Relaxed structures from a DFT study of an adatom of Sn on free-standing monolayer 1T-HfS2

They can include metastable forms and reference structures, such as a clean host or a free molecule. Learned potentials proposed many of the starting structures, and made any amorphous part.

A slab (Hf36S72Sn, charge +2), relaxed in r2SCAN+rVV10:
109
Lattice="21.7999 0 0 -10.8999 18.8793 0 0 0 19" pbc="T T F"
S 1.881 1.087 7.203
S 19.921 1.086 7.203
S 10.901 16.709 7.201
S 5.504 1.089 7.346
S 16.298 1.088 7.346
S 0.001 4.177 7.336
S 3.694 4.223 7.347
S 18.107 4.222 7.346
S 9.091 13.569 7.344
S 12.71 13.57 7.343
S -7.282 16.792 7.335
S 7.283 16.792 7.335
S 9.094 1.071 7.411
S 12.707 1.071 7.411
S 7.292 4.21 7.427
S 10.9 4.207 7.45
S 14.509 4.21 7.426
S -1.829 7.34 7.366
S 1.831 7.34 7.367
S 5.474 7.34 7.411
S 9.093 7.336 7.45
S 12.707 7.336 7.449
S 16.327 7.34 7.41
S -3.645 10.482 7.382
S 0.001 10.487 7.366
S 3.647 10.481 7.382
S 7.28 10.469 7.41
S 10.9 10.459 7.425
S 14.52 10.469 7.41
S -5.458 13.625 7.365
S -1.818 13.637 7.366
S 1.819 13.637 7.366
S 5.459 13.625 7.365
S -3.628 16.795 7.367
S 0 16.797 7.383
S 3.629 16.795 7.366
Hf 0.001 -0.001 8.353
Hf 3.72 0.042 8.686
Hf 18.081 0.041 8.686
Hf 1.897 3.201 8.687
Hf 19.906 3.2 8.687
Hf 9.076 15.636 8.684
Hf 12.723 15.637 8.684
Hf 10.9 -0.001 8.839
Hf 5.499 3.175 8.847
Hf 16.304 3.174 8.845
Hf -3.644 6.327 8.824
Hf 0.001 6.31 8.777
Hf 3.647 6.327 8.826
Hf -5.448 9.441 8.838
Hf -1.813 9.449 8.801
Hf 1.814 9.449 8.802
Hf 5.449 9.44 8.839
Hf 10.9 12.53 8.844
Hf -7.244 12.559 8.823
Hf -3.624 12.586 8.801
Hf 0 12.587 8.802
Hf 3.624 12.585 8.801
Hf 7.244 12.557 8.823
Hf -5.437 15.726 8.776
Hf -1.812 15.726 8.802
Hf 1.811 15.725 8.801
Hf 5.436 15.724 8.775
Hf -3.598 18.874 8.826
Hf 3.598 18.874 8.824
Hf 9.099 3.152 8.882
Hf 12.704 3.153 8.882
Hf 7.28 6.302 8.882
Hf 10.901 6.293 8.905
Hf 14.523 6.302 8.881
Hf 9.082 9.424 8.881
Hf 12.72 9.424 8.881
S 0.001 2.011 10.098
S -9.157 17.874 10.096
S 9.16 17.874 10.096
S 3.594 2.075 10.185
S 18.207 2.075 10.185
S -1.806 5.198 10.202
S 1.808 5.199 10.203
S 0.001 8.371 10.233
S -1.815 11.538 10.241
S 1.816 11.539 10.241
S -7.302 14.716 10.2
S -3.651 14.694 10.232
S 0.001 14.683 10.241
S 3.652 14.694 10.232
S 7.303 14.715 10.2
S 10.901 14.73 10.182
S -5.495 17.845 10.201
S 5.496 17.845 10.201
S 7.252 2.082 10.285
S 10.901 2.08 10.307
S 14.549 2.083 10.284
S 5.429 5.239 10.286
S 9.076 5.24 10.328
S 12.725 5.24 10.327
S 16.371 5.239 10.284
S -3.617 8.391 10.263
S 3.618 8.391 10.264
S 7.252 8.401 10.307
S 10.901 8.401 10.327
S 14.549 8.401 10.306
S -5.442 11.552 10.263
S 5.443 11.552 10.263
S 9.079 11.559 10.283
S 12.723 11.559 10.283
S -1.824 17.817 10.264
S 1.825 17.817 10.264
Sn 0.002 -0.001 11.799

A slab (Hf36S72Sn, charge +2), relaxed in r2SCAN+rVV10:
109
Lattice="21.7999 0 0 -10.8999 18.8793 0 0 0 19" pbc="T T F"
S 19.983 1.05 7.217
S 1.847 1.088 7.272
S 5.466 1.076 7.349
S 12.7 1.076 7.347
S 16.319 1.087 7.269
S 0.047 4.204 7.271
S 3.684 4.226 7.344
S 14.482 4.226 7.343
S 18.119 4.204 7.269
S -1.817 7.342 7.308
S 1.847 7.343 7.347
S 16.319 7.344 7.346
S -3.643 10.486 7.324
S 0.009 10.485 7.324
S -5.459 13.631 7.326
S -1.817 13.637 7.32
S 1.825 13.63 7.325
S 5.464 13.609 7.345
S 9.083 13.575 7.34
S 12.702 13.609 7.347
S 7.283 16.738 7.267
S 10.883 16.738 7.268
S -7.267 16.784 7.311
S -3.633 16.794 7.327
S -0.001 16.793 7.326
S 3.634 16.783 7.308
S 9.083 1.074 7.365
S 7.275 4.213 7.404
S 10.891 4.213 7.403
S 5.469 7.342 7.403
S 9.083 7.343 7.429
S 12.697 7.342 7.402
S 3.654 10.477 7.362
S 7.277 10.473 7.402
S 10.889 10.473 7.402
S 14.512 10.478 7.362
Hf -1.817 3.21 8.555
Hf -10.847 18.848 8.553
Hf 7.211 18.848 8.553
Hf 1.92 3.208 8.696
Hf 16.245 3.207 8.694
Hf -3.643 6.327 8.742
Hf 0.008 6.327 8.743
Hf -1.817 9.454 8.746
Hf 9.082 15.611 8.69
Hf -9.06 15.709 8.743
Hf -5.439 15.728 8.749
Hf 1.804 15.727 8.747
Hf 5.425 15.709 8.741
Hf -7.235 18.872 8.746
Hf 3.599 18.871 8.742
Hf 5.492 3.146 8.835
Hf 12.673 3.147 8.833
Hf 9.083 3.151 8.835
Hf 3.653 6.332 8.832
Hf 14.513 6.332 8.832
Hf 5.452 9.438 8.833
Hf 12.715 9.439 8.833
Hf -5.448 9.454 8.774
Hf 1.815 9.454 8.774
Hf 7.243 12.55 8.831
Hf -7.255 12.583 8.775
Hf -3.63 12.59 8.756
Hf -0.005 12.59 8.756
Hf 3.62 12.581 8.774
Hf 10.922 12.55 8.831
Hf -1.817 15.729 8.757
Hf -3.624 18.872 8.777
Hf -0.012 18.872 8.776
Hf 7.274 6.298 8.869
Hf 10.892 6.299 8.868
Hf 9.083 9.431 8.868
S -0.047 2.072 10.134
S 18.213 2.071 10.133
S -1.817 5.187 10.127
S -9.135 17.861 10.128
S 5.501 17.86 10.126
S 9.083 17.884 10.131
S 3.597 2.093 10.194
S 14.569 2.092 10.192
S 1.793 5.218 10.193
S 16.373 5.218 10.192
S -3.622 8.378 10.195
S -0.012 8.379 10.195
S -5.44 11.544 10.209
S -1.817 11.534 10.192
S 1.807 11.544 10.209
S -7.273 14.702 10.197
S -3.637 14.686 10.193
S 0.004 14.687 10.192
S 3.64 14.702 10.195
S 7.279 14.719 10.19
S 10.886 14.719 10.19
S -5.468 17.828 10.198
S -1.816 17.82 10.211
S 1.835 17.828 10.196
S 7.264 2.075 10.258
S 10.903 2.075 10.256
S 5.434 5.237 10.273
S 9.083 5.232 10.295
S 12.733 5.237 10.272
S 3.611 8.402 10.255
S 7.254 8.399 10.294
S 10.912 8.399 10.294
S 14.555 8.401 10.255
S 5.431 11.553 10.254
S 9.083 11.557 10.271
S 12.735 11.553 10.255
Sn 19.983 1.046 11.783

A slab (Hf36S72Sn), relaxed in r2SCAN+rVV10:
109
Lattice="21.7999 0 0 -10.8999 18.8793 0 0 0 19" pbc="T T F"
S 1.857 1.072 7.241
S 19.944 1.073 7.242
S 10.901 16.736 7.24
S 0.001 4.178 7.331
S -7.282 16.792 7.329
S 7.284 16.792 7.329
S 5.495 1.08 7.353
S 9.092 1.065 7.399
S 12.71 1.064 7.399
S 16.307 1.08 7.353
S 3.684 4.22 7.354
S 7.282 4.205 7.4
S 10.901 4.206 7.424
S 14.52 4.204 7.399
S 18.119 4.219 7.355
S -1.822 7.34 7.381
S 1.824 7.34 7.383
S 5.468 7.342 7.402
S 9.092 7.338 7.425
S 12.709 7.338 7.424
S 16.334 7.341 7.4
S -3.64 10.484 7.384
S 0.001 10.488 7.386
S 3.642 10.484 7.387
S 7.276 10.474 7.401
S 10.901 10.472 7.4
S 14.525 10.475 7.399
S -5.455 13.631 7.377
S -1.816 13.636 7.383
S 1.819 13.636 7.385
S 5.456 13.631 7.38
S 9.088 13.58 7.352
S 12.713 13.582 7.351
S -3.631 16.789 7.377
S 0.001 16.791 7.383
S 3.633 16.789 7.379
Hf 0 0 8.467
Hf 3.705 0.04 8.714
Hf 18.097 0.041 8.715
Hf 1.888 3.188 8.712
Hf 19.914 3.188 8.716
Hf 9.083 15.651 8.711
Hf 12.718 15.652 8.712
Hf 10.901 0.001 8.836
Hf 5.484 3.166 8.839
Hf 16.317 3.166 8.839
Hf -3.642 6.318 8.825
Hf 0.001 6.289 8.803
Hf 3.644 6.318 8.827
Hf -5.45 9.44 8.837
Hf -1.815 9.443 8.821
Hf 1.816 9.443 8.822
Hf 5.452 9.44 8.84
Hf 10.901 12.548 8.838
Hf -7.25 12.567 8.822
Hf -3.629 12.587 8.818
Hf 0.001 12.587 8.826
Hf 3.631 12.587 8.82
Hf 7.251 12.566 8.824
Hf -5.453 15.735 8.797
Hf -1.814 15.73 8.817
Hf 1.816 15.731 8.818
Hf 5.455 15.736 8.799
Hf -3.607 18.876 8.822
Hf 3.609 18.876 8.824
Hf 9.094 3.15 8.858
Hf 12.707 3.15 8.858
Hf 7.276 6.3 8.86
Hf 10.901 6.293 8.871
Hf 14.526 6.3 8.858
Hf 9.082 9.429 8.859
Hf 12.72 9.429 8.858
S 0.001 2.062 10.154
S 3.602 2.078 10.223
S 18.2 2.079 10.224
S -1.816 5.208 10.224
S 1.817 5.207 10.224
S -7.297 14.703 10.22
S 7.299 14.703 10.22
S 10.901 14.722 10.221
S -9.113 17.847 10.155
S -5.48 17.848 10.22
S 5.482 17.848 10.222
S 9.115 17.848 10.155
S 7.259 2.087 10.276
S 10.901 2.088 10.3
S 14.543 2.087 10.276
S 5.438 5.24 10.278
S 9.08 5.241 10.303
S 12.723 5.241 10.302
S 16.364 5.241 10.277
S -3.623 8.39 10.271
S 0 8.37 10.259
S 3.625 8.389 10.273
S 7.26 8.396 10.302
S 10.902 8.397 10.302
S 14.542 8.396 10.3
S -5.447 11.548 10.269
S -1.817 11.539 10.259
S 1.818 11.539 10.26
S 5.449 11.549 10.272
S 9.081 11.552 10.276
S 12.722 11.551 10.275
S -3.651 14.696 10.254
S 0.001 14.686 10.258
S 3.653 14.696 10.256
S -1.823 17.823 10.269
S 1.824 17.823 10.27
Sn 0 -0.001 11.76

A slab (Hf36S72Sn, net moment 2 μB), relaxed in r2SCAN+rVV10:
109
Lattice="21.7999 0 0 -10.8999 18.8793 0 0 0 19" pbc="T T F"
S 1.886 1.091 7.215
S 19.918 1.087 7.209
S 10.899 16.701 7.215
S 5.495 1.083 7.344
S 16.308 1.081 7.342
S 3.686 4.22 7.347
S 18.119 4.217 7.342
S 9.089 13.578 7.347
S 12.71 13.58 7.344
S 9.093 1.066 7.407
S 12.711 1.066 7.405
S 0.003 4.188 7.351
S 7.29 4.209 7.424
S 10.902 4.204 7.435
S 14.515 4.207 7.42
S -1.825 7.34 7.375
S 1.833 7.341 7.379
S 5.472 7.341 7.414
S 9.092 7.338 7.439
S 12.711 7.337 7.436
S 16.334 7.339 7.405
S -3.64 10.482 7.395
S 0.004 10.487 7.387
S 3.647 10.482 7.402
S 7.279 10.472 7.414
S 10.9 10.462 7.425
S 14.524 10.472 7.408
S -5.456 13.625 7.377
S -1.815 13.635 7.385
S 1.821 13.634 7.387
S 5.459 13.623 7.379
S -7.273 16.786 7.357
S -3.627 16.792 7.377
S 0.003 16.792 7.395
S 3.631 16.791 7.375
S 7.276 16.784 7.351
Hf 0.003 -0.001 8.386
Hf 3.708 0.042 8.714
Hf 18.1 0.04 8.71
Hf 1.89 3.187 8.713
Hf 19.915 3.185 8.711
Hf 12.719 15.648 8.715
Hf 9.086 15.65 8.712
Hf 7.292 0.001 8.833
Hf 10.904 0.003 8.842
Hf 14.516 0.001 8.83
Hf 5.489 3.166 8.845
Hf 16.32 3.164 8.842
Hf -3.642 6.309 8.83
Hf 0.001 6.296 8.792
Hf 3.648 6.311 8.836
Hf -5.449 9.436 8.843
Hf -1.815 9.438 8.821
Hf 1.817 9.44 8.824
Hf 10.904 12.544 8.846
Hf -7.254 12.565 8.834
Hf -3.631 12.585 8.821
Hf 0.001 12.586 8.827
Hf 3.634 12.587 8.824
Hf 7.259 12.566 8.836
Hf -5.443 15.729 8.796
Hf -1.814 15.732 8.82
Hf 1.819 15.733 8.821
Hf 5.449 15.732 8.792
Hf 9.097 3.15 8.871
Hf 12.713 3.15 8.87
Hf 7.279 6.297 8.877
Hf 10.905 6.291 8.892
Hf 14.529 6.296 8.87
Hf 5.455 9.438 8.851
Hf 9.087 9.428 8.877
Hf 12.721 9.428 8.872
S 0.002 2.01 10.123
S -9.157 17.874 10.125
S 9.161 17.874 10.122
S 3.604 2.078 10.206
S 18.204 2.077 10.204
S -1.805 5.197 10.225
S 1.81 5.197 10.226
S -7.298 14.712 10.226
S -3.647 14.693 10.25
S 7.305 14.715 10.226
S 10.903 14.721 10.206
S -5.49 17.845 10.225
S 5.497 17.845 10.224
S 7.257 2.085 10.293
S 10.904 2.082 10.302
S 14.551 2.085 10.291
S 5.437 5.235 10.296
S 9.081 5.238 10.323
S 12.728 5.238 10.322
S 16.37 5.236 10.291
S -3.62 8.386 10.275
S 0.002 8.37 10.251
S 3.625 8.386 10.281
S 7.259 8.396 10.308
S 10.905 8.397 10.324
S 14.549 8.396 10.303
S -5.445 11.547 10.277
S -1.816 11.536 10.262
S 1.82 11.536 10.265
S 5.451 11.548 10.281
S 9.085 11.554 10.296
S 12.723 11.553 10.294
S 0.002 14.686 10.262
S 3.653 14.694 10.25
S -1.822 17.822 10.277
S 1.828 17.822 10.274
Sn 0.003 -0.001 11.791

A slab (Hf36S72Sn), relaxed in r2SCAN+rVV10:
109
Lattice="21.7999 0 0 -10.8999 18.8793 0 0 0 19" pbc="T T F"
S 1.892 1.088 7.218
S 19.915 1.087 7.215
S 10.902 16.702 7.211
S 5.5 1.08 7.349
S 3.688 4.218 7.344
S 18.117 4.219 7.344
S 9.092 13.577 7.348
S 12.715 13.577 7.346
S 9.095 1.062 7.416
S 12.711 1.062 7.416
S 16.306 1.081 7.352
S 0.004 4.189 7.357
S 7.292 4.206 7.425
S 10.903 4.201 7.436
S 14.515 4.207 7.426
S -1.825 7.343 7.383
S 1.832 7.343 7.382
S 5.47 7.341 7.412
S 9.093 7.337 7.434
S 12.714 7.337 7.435
S 16.336 7.341 7.412
S -3.637 10.485 7.406
S 0.003 10.489 7.395
S 3.644 10.485 7.406
S 7.278 10.474 7.41
S 10.903 10.464 7.423
S 14.528 10.473 7.41
S -5.45 13.625 7.385
S -1.813 13.636 7.398
S 1.82 13.636 7.399
S 5.457 13.626 7.385
S -7.268 16.786 7.359
S -3.623 16.791 7.386
S 0.004 16.79 7.411
S 3.63 16.791 7.387
S 7.276 16.787 7.361
Hf 0.003 0 8.378
Hf 3.712 0.041 8.718
Hf 18.093 0.042 8.716
Hf 1.893 3.191 8.714
Hf 19.913 3.191 8.71
Hf 9.085 15.645 8.711
Hf 12.721 15.646 8.709
Hf 7.294 0 8.842
Hf 14.511 -0.001 8.843
Hf 5.49 3.168 8.847
Hf 16.315 3.168 8.848
Hf -3.642 6.314 8.837
Hf 0.003 6.299 8.798
Hf 3.648 6.313 8.837
Hf -5.448 9.438 8.85
Hf -1.812 9.441 8.83
Hf 1.819 9.44 8.831
Hf 5.454 9.438 8.85
Hf 10.903 12.541 8.846
Hf -7.25 12.564 8.837
Hf -3.627 12.586 8.832
Hf 0.003 12.586 8.84
Hf 3.634 12.586 8.833
Hf 7.256 12.564 8.838
Hf -5.441 15.729 8.802
Hf -1.813 15.731 8.836
Hf 1.819 15.73 8.836
Hf 5.447 15.728 8.804
Hf 10.903 0.001 8.856
Hf 9.095 3.151 8.876
Hf 12.71 3.151 8.877
Hf 7.278 6.298 8.873
Hf 10.903 6.292 8.89
Hf 14.527 6.298 8.873
Hf 9.086 9.427 8.872
Hf 12.72 9.427 8.872
S 0.002 2.006 10.12
S -9.159 17.873 10.12
S 9.165 17.874 10.121
S 3.604 2.08 10.206
S 18.202 2.08 10.205
S -1.806 5.197 10.228
S 1.811 5.198 10.228
S -7.303 14.713 10.231
S 7.309 14.713 10.232
S 10.904 14.719 10.203
S -5.491 17.845 10.232
S 5.498 17.846 10.234
S 7.256 2.089 10.299
S 10.903 2.086 10.309
S 14.55 2.089 10.3
S 5.439 5.238 10.295
S 9.08 5.241 10.322
S 12.725 5.242 10.323
S 16.367 5.238 10.295
S -3.621 8.385 10.285
S 0.003 8.369 10.258
S 3.628 8.385 10.286
S 7.26 8.396 10.304
S 10.903 8.397 10.323
S 14.546 8.396 10.305
S -5.447 11.546 10.285
S -1.816 11.534 10.275
S 1.822 11.534 10.276
S 5.452 11.546 10.285
S 9.085 11.552 10.294
S 12.721 11.552 10.293
S -3.649 14.692 10.262
S 0.003 14.685 10.28
S 3.655 14.692 10.263
S -1.822 17.824 10.29
S 1.828 17.824 10.29
Sn 0.002 0 11.789

A slab (Hf36S72Sn), relaxed in r2SCAN+rVV10:
109
Lattice="21.7999 0 0 -10.8999 18.8793 0 0 0 19" pbc="T T F"
S 1.89 1.088 7.219
S 19.915 1.09 7.225
S 10.904 16.704 7.211
S 5.5 1.084 7.363
S 9.095 1.065 7.43
S 12.71 1.066 7.431
S 16.306 1.082 7.358
S 0.001 4.195 7.364
S 3.69 4.223 7.356
S 7.292 4.211 7.445
S 14.513 4.21 7.443
S 18.118 4.222 7.355
S -1.826 7.345 7.4
S 1.832 7.345 7.403
S 5.472 7.343 7.436
S 16.333 7.342 7.434
S -3.639 10.483 7.427
S 0.003 10.488 7.415
S 3.645 10.483 7.429
S 7.278 10.471 7.434
S 10.902 10.461 7.447
S 14.526 10.472 7.431
S -5.452 13.624 7.402
S -1.814 13.635 7.416
S 1.819 13.635 7.415
S 5.456 13.622 7.402
S 9.091 13.571 7.36
S 12.713 13.572 7.364
S -7.271 16.787 7.368
S -3.625 16.791 7.398
S 0.002 16.791 7.424
S 3.629 16.791 7.396
S 7.273 16.787 7.366
S 10.902 4.205 7.457
S 9.093 7.338 7.464
S 12.712 7.337 7.46
Hf 0.003 -0.001 8.384
Hf 3.712 0.042 8.723
Hf 18.094 0.042 8.725
Hf 1.892 3.189 8.716
Hf 19.914 3.19 8.722
Hf 9.085 15.645 8.71
Hf 12.72 15.644 8.714
Hf 0.003 6.297 8.813
Hf -5.44 15.729 8.817
Hf 1.819 15.732 8.85
Hf 5.447 15.729 8.813
Hf 7.295 -0.001 8.854
Hf 10.904 0.001 8.869
Hf 14.513 0 8.853
Hf 9.096 3.149 8.896
Hf 12.712 3.149 8.894
Hf 5.489 3.168 8.862
Hf 16.318 3.166 8.859
Hf -3.641 6.311 8.854
Hf 3.646 6.312 8.855
Hf 7.279 6.297 8.899
Hf 10.904 6.29 8.917
Hf 14.529 6.296 8.896
Hf -5.447 9.436 8.872
Hf -1.812 9.439 8.852
Hf 1.817 9.441 8.853
Hf 5.453 9.437 8.875
Hf 9.086 9.426 8.9
Hf 12.721 9.425 8.899
Hf 10.903 12.539 8.865
Hf -7.248 12.563 8.856
Hf -3.627 12.586 8.851
Hf 0.002 12.587 8.86
Hf 3.631 12.587 8.851
Hf 7.254 12.564 8.855
Hf -1.813 15.732 8.85
S 0.004 2.006 10.124
S -9.157 17.871 10.125
S 9.165 17.87 10.124
S 3.599 2.077 10.214
S 18.205 2.077 10.215
S -1.804 5.194 10.24
S 1.81 5.191 10.241
S -7.307 14.716 10.243
S 7.312 14.717 10.24
S 10.902 14.724 10.211
S -5.495 17.847 10.242
S 5.5 17.845 10.24
S 7.254 2.086 10.315
S 10.904 2.083 10.327
S 14.553 2.086 10.314
S 5.436 5.234 10.313
S 9.08 5.238 10.348
S 12.728 5.238 10.345
S 16.37 5.233 10.313
S -3.621 8.382 10.307
S 0.003 8.366 10.278
S 3.626 8.382 10.308
S 7.259 8.395 10.332
S 14.548 8.395 10.329
S -5.446 11.548 10.303
S -1.817 11.535 10.296
S 1.822 11.536 10.295
S 5.453 11.549 10.305
S 9.084 11.556 10.313
S 12.721 11.555 10.314
S -3.651 14.694 10.277
S 0.003 14.687 10.295
S 3.657 14.695 10.276
S -1.823 17.824 10.302
S 1.83 17.824 10.303
S 10.904 8.397 10.35
Sn -10.897 18.874 11.789

A slab (Hf36S72Sn, charge +1, net moment 1 μB), relaxed in r2SCAN+rVV10:
109
Lattice="21.7999 0 0 -10.8999 18.8793 0 0 0 19" pbc="T T F"
S 1.879 1.084 7.203
S 19.916 1.089 7.215
S 10.903 16.701 7.215
S 16.301 1.083 7.344
S 9.089 13.574 7.343
S 7.273 16.784 7.343
S 5.503 1.086 7.355
S 9.093 1.067 7.416
S 12.708 1.068 7.419
S -0.004 4.178 7.354
S 3.693 4.22 7.355
S 7.291 4.208 7.434
S 14.511 4.208 7.436
S 18.112 4.218 7.357
S -1.83 7.338 7.382
S 1.828 7.339 7.383
S 5.472 7.339 7.416
S 16.33 7.339 7.425
S -3.646 10.48 7.405
S -0.002 10.485 7.388
S 3.644 10.48 7.397
S 7.28 10.469 7.418
S 10.901 10.46 7.435
S 14.523 10.47 7.424
S -5.459 13.623 7.381
S -1.82 13.633 7.387
S 1.817 13.634 7.381
S 5.457 13.622 7.376
S 12.71 13.574 7.356
S -7.282 16.785 7.353
S -3.629 16.791 7.382
S 0 16.793 7.397
S 3.627 16.793 7.376
S 10.902 4.205 7.455
S 9.094 7.336 7.454
S 12.71 7.336 7.454
Hf -0.001 -0.002 8.369
Hf 3.716 0.041 8.696
Hf 18.09 0.04 8.699
Hf 1.895 3.195 8.696
Hf 19.906 3.195 8.712
Hf 9.08 15.645 8.7
Hf 12.721 15.64 8.712
Hf 10.904 -0.001 8.849
Hf -3.647 6.319 8.845
Hf -0.001 6.304 8.797
Hf 3.646 6.324 8.837
Hf -1.817 9.442 8.827
Hf 1.813 9.447 8.82
Hf 5.453 9.442 8.849
Hf -7.25 12.559 8.844
Hf -3.63 12.583 8.826
Hf 0 12.585 8.824
Hf 3.63 12.587 8.816
Hf 7.253 12.565 8.833
Hf -5.44 15.724 8.796
Hf -1.812 15.724 8.819
Hf 1.816 15.727 8.817
Hf 5.444 15.728 8.785
Hf -3.599 18.872 8.837
Hf 3.61 18.876 8.834
Hf 5.497 3.172 8.856
Hf 9.1 3.153 8.887
Hf 12.71 3.152 8.886
Hf 16.311 3.169 8.853
Hf 7.282 6.303 8.887
Hf 10.906 6.295 8.91
Hf 14.527 6.301 8.892
Hf -5.451 9.438 8.859
Hf 9.086 9.429 8.885
Hf 12.721 9.429 8.891
Hf 10.9 12.54 8.851
S 0.005 2.009 10.111
S -9.157 17.877 10.111
S 9.163 17.875 10.109
S 3.598 2.076 10.196
S 18.204 2.073 10.201
S -1.804 5.198 10.225
S 1.811 5.193 10.222
S -7.299 14.715 10.224
S 3.653 14.694 10.245
S 7.303 14.716 10.214
S 10.899 14.727 10.2
S -5.496 17.85 10.221
S 5.497 17.844 10.214
S 7.254 2.084 10.294
S 10.902 2.081 10.314
S 14.55 2.083 10.295
S 5.433 5.239 10.294
S 9.078 5.24 10.337
S 12.725 5.239 10.336
S 16.37 5.236 10.305
S -3.618 8.388 10.287
S 0.004 8.37 10.253
S 3.622 8.389 10.277
S 7.255 8.399 10.313
S 10.901 8.399 10.335
S 14.548 8.398 10.321
S -5.443 11.549 10.286
S -1.815 11.537 10.267
S 1.819 11.537 10.26
S 5.448 11.55 10.278
S 9.08 11.557 10.294
S 12.72 11.558 10.304
S -3.648 14.695 10.253
S 0.002 14.685 10.259
S -1.823 17.819 10.277
S 1.828 17.82 10.278
Sn 0.004 0.001 11.797

A slab (Hf36S72Sn, charge +1, net moment 1 μB), relaxed in r2SCAN+rVV10:
109
Lattice="21.7999 0 0 -10.8999 18.8793 0 0 0 19" pbc="T T F"
S 19.977 1.049 7.235
S 1.848 1.083 7.278
S 16.32 1.08 7.274
S 0.043 4.211 7.279
S 3.68 4.225 7.333
S 14.484 4.223 7.337
S 18.123 4.203 7.266
S -1.818 7.345 7.321
S 16.323 7.346 7.348
S -3.641 10.489 7.34
S 0.005 10.488 7.339
S -5.456 13.632 7.339
S -1.818 13.637 7.343
S 1.819 13.632 7.343
S 9.08 13.581 7.338
S 7.275 16.742 7.277
S 10.882 16.743 7.268
S -7.267 16.783 7.323
S -3.634 16.79 7.338
S -0.004 16.789 7.343
S 3.63 16.782 7.318
S 5.464 1.072 7.354
S 9.081 1.068 7.366
S 12.699 1.07 7.351
S 7.272 4.212 7.396
S 10.89 4.209 7.387
S 1.841 7.347 7.355
S 5.464 7.343 7.396
S 9.08 7.343 7.414
S 12.699 7.342 7.387
S 3.646 10.481 7.369
S 7.271 10.477 7.389
S 10.888 10.477 7.39
S 14.516 10.482 7.357
S 5.457 13.612 7.353
S 12.703 13.614 7.351
Hf -1.817 3.211 8.571
Hf -10.847 18.85 8.57
Hf 7.213 18.85 8.576
Hf 1.921 3.209 8.697
Hf 16.25 3.207 8.696
Hf 9.083 15.617 8.697
Hf 5.49 3.146 8.831
Hf 12.677 3.148 8.824
Hf 9.083 3.151 8.827
Hf -3.644 6.323 8.752
Hf 0.007 6.326 8.756
Hf 3.652 6.331 8.832
Hf 14.515 6.331 8.822
Hf 5.452 9.44 8.83
Hf 12.714 9.44 8.822
Hf -5.451 9.452 8.782
Hf -1.821 9.452 8.767
Hf 1.813 9.454 8.788
Hf -7.259 12.583 8.783
Hf -3.634 12.589 8.778
Hf -0.007 12.59 8.78
Hf 3.621 12.584 8.786
Hf 7.246 12.554 8.827
Hf 10.922 12.554 8.825
Hf -9.065 15.713 8.754
Hf -5.444 15.728 8.768
Hf -1.819 15.73 8.779
Hf 1.808 15.731 8.768
Hf 5.429 15.712 8.755
Hf -7.238 18.872 8.756
Hf -3.626 18.873 8.787
Hf -0.011 18.874 8.784
Hf 3.603 18.876 8.753
Hf 7.275 6.299 8.856
Hf 10.894 6.3 8.852
Hf 9.085 9.433 8.853
S -0.043 2.075 10.15
S 18.206 2.078 10.147
S -1.817 5.19 10.141
S -9.133 17.861 10.142
S 5.498 17.861 10.143
S 9.084 17.879 10.149
S 3.6 2.098 10.198
S 14.568 2.099 10.202
S 1.798 5.218 10.2
S 16.366 5.22 10.197
S -3.627 8.376 10.214
S -0.01 8.378 10.213
S -5.445 11.542 10.221
S -1.819 11.534 10.215
S 1.81 11.544 10.225
S -7.278 14.701 10.215
S -3.639 14.688 10.214
S 0.004 14.689 10.218
S 3.642 14.7 10.211
S 7.283 14.717 10.204
S 10.885 14.714 10.198
S -5.469 17.832 10.213
S -1.816 17.826 10.224
S 1.834 17.834 10.211
S 7.264 2.082 10.263
S 10.903 2.082 10.254
S 5.439 5.24 10.267
S 9.085 5.236 10.284
S 12.73 5.24 10.261
S 3.617 8.399 10.264
S 7.258 8.399 10.285
S 10.91 8.398 10.286
S 14.55 8.399 10.253
S 5.436 11.551 10.257
S 9.084 11.554 10.263
S 12.731 11.55 10.255
Sn 19.986 1.052 11.765
